{"compound": "Ti2AlC", "space_group": "P6_3/mmc, no. 194", "system": "Co_i migration", "method": "HSE06 on r2SCAN geometries", "remark": "a hybrid on so coarse a k-mesh is unreliable in a metal", "magnetic moment of the cobalt atom in the minimum-energy configuration [μ_B]": 1.62}